Compound, Case, Method, Net spin moment of the cell [μB], Largest spin moment on one atom [μB]
RhClI2, "Se substituting for I in a sheet, 1 in 16", LDA, 1, 0.528